{"formula": "KCuSe", "sg": "No. 194", "xc": "r2SCAN+rVV10", "elastic shear modulus [GPa]": 27, "Young's modulus of elasticity [GPa]": 67}
{"formula": "ordered Ge₀.₅Si₀.₅O₂", "sg": "No. 152", "case": "manganese-for-germanium substitution (Mn_Ge)", "xc": "r2SCAN, against HSE06's band edges", "donor level below the CBM [eV]": 4.34, "EA − EV [eV]": 3.82, "deepest defect transition level, from the nearer of the VBM and CBM [eV]": 2.68}
{"formula": "Al₄Si", "sg": "No. 87", "case": "hydrogen in an interstitial position (Hᵢ)", "xc": "r2SCAN", "change in total magnetization of the cell upon insertion of one H atom [μ_B]": 0.00}
{"formula": "Hf3ZrC2", "sg": "R-3m", "xc": "r2SCAN, for its lowest face", "E_surf [J m⁻²]": 1.99, "workfunction ϕ [eV]": 3.64}
{"formula": "SrSnO3", "sg": "R-3", "case": "neutral O vacancy, O-rich", "xc": "r2SCAN", "formation enthalpy [eV]": 4.69}
{"formula": "Bi₃ScO₆", "sg": "No. 148", "xc": "r2SCAN", "computed Eg^dir [eV]": 2.98}
{"formula": "WSe₂", "sg": "No. 194", "case": "iron in an interstitial position (Feᵢ)", "xc": "the study of a defect (r2SCAN+rVV10, against HSE06's band edges)", "formation energy of the defect with the Fermi level at mid-gap, under growth conditions that favour it [eV]": 2.52, "formation energy of the interstitial with the Fermi level at midgap, referenced to the pure element [eV]": 2.52}
{"formula": "ZrSi2-type HfSi₂", "case": "phosphorus in an interstitial position (Pᵢ)", "xc": "r2SCAN", "remark": "with one Si atom pushed out of its site", "ΔV_rel(P_i) [Å³]": 14.6}
{"formula": "CdSeO₃", "sg": "No. 62", "case": "(010) surface", "xc": "r2SCAN+rVV10", "surface energy σ [J m⁻²]": 0.67}
{"formula": "ordered Mg₀.₇₅Zn₀.₂₅S", "sg": "No. 215", "case": "neutral sulfur-site vacancy (V_S), S-rich", "xc": "r2SCAN", "formation enthalpy [eV]": 4.52}
{"formula": "HfNb₃C₄", "sg": "No. 221", "case": "beryllium in an interstitial position (Beᵢ)", "xc": "r2SCAN", "Eb of one added Be atom [eV]": -2.83, "ΔV_rel(Be_i) [Å³]": 8.9, "change in total magnetization of the cell upon insertion of one Be atom [μ_B]": 0.00}
{"formula": "IrO₃", "sg": "No. 167", "case": "(101̄4) surface", "xc": "r2SCAN", "WF [eV]": 6.99}
{"formula": "Sr₇MgMn₄Fe₄O₂₄", "sg": "No. 160", "xc": "r2SCAN", "volume per atom [Å3/atom]": 11.0}
{"formula": "Tb₃Se₂", "sg": "No. 166", "case": "(011̄2) surface", "xc": "r2SCAN+rVV10", "surface energy σ [J m⁻²]": 1.10}
{"formula": "Fe₂Co₅Ge", "sg": "No. 55", "case": "(201) surface", "xc": "r2SCAN", "WF [eV]": 4.75}
{"formula": "MgSiO3", "sg": "Pbca", "xc": "DD-RSH-CAM", "computed minimum direct energy gap less the fundamental gap with the dielectric-dependent range-separated hybrid DD-RSH-CAM [eV]": 0.00}